DFT results

Calculations on the N$_{P}$–Mg$_{In}$ complex in InP (charge -1, atom: Mg with 1 N at 2.10 Å and 3 P at 2.57 Å, part of the defect) with HSE06 ΔSCF on r²SCAN geometries (remark: such values missed their lab check, which had only other elements; one k-point can split like atoms by about 0.3 eV; the frozen core may make Mg's shifts 10 to 20% too large) yield a Mg 2p XPS chemical shift vs. Mg on the In site (q = -1) of 0.34 eV.